DFT results

Crystal  Symmetry  Case  Functional  Remark  CQ(⁶⁹Ga) [MHz]  Spin-up minus spin-down electron count in the atom's Voronoi cell [electrons]
wurtzite gallium nitride  -  Zn substitutional on Ga neighboring a Zn substitutional on Ga (Zn_Ga–Zn_Ga), charge 0, spin 1, about Cs symmetry, nucleus: Ga with 4 N at 1.93 to 1.94 Å, 1.93 Å from the atom with the most spin  DD-PBE0 on HSE06 geometries  probably depends on the cell's size  3.78  -0.004
β-gallium oxide  No. 12  S substitutional on O (S_O), charge +1, spin 1/2, on the O site with 3 Ga at a mean 1.91 Å, about C1 symmetry, nucleus: Ga with 3 O at 1.80 to 1.83 Å and 1 S at 2.22 Å, 2.22 Å from the atom with the most spin  DD-PBE0 on HSE06 geometries  this charge is never the stable one  30.6  0.000